DFT results

| Crystal | Case | Method | Remark | Initial-state chemical shift of the O 1s binding energy from its mean in the defect-free film [eV] | Initial-state contribution to the O 1s binding energy shift, referenced to the same atom with no defect present [eV] |
|---|---|---|---|---|---|
| am-InGaZnO₄ | O atom (bonded to 2 In and 2 Ga; 3.70 Å from the defect) at an O vacancy holding one H (charge +1; as H on metal; the missing O was bonded to 1 In, 2 Ga and 1 Zn; nearest metals Zn at 2.0 Å, Ga at 2.2 Å, In at 2.3 Å, Zn at 3.3 Å and Ga at 3.4 Å) | r²SCAN | not checked against measurements; a learned potential made the glass; includes a lasting rearrangement of the glass; without the cell's charged background, about 0.2 eV higher per unit of positive charge; with the core hole its sign may differ | 0.17 | -0.16 |